With DFT (r2SCAN), we obtain for Ag₃Zn₁₂Ga (space group P4/mmm, No. 123) an average volume per atom of 14.9 Å³/atom.